DFT results

crystal & symmetry & method & calculated minimum direct band gap [eV] \\
\hline
CdZn3W4O16 & P2 & HSE & 4.471 \\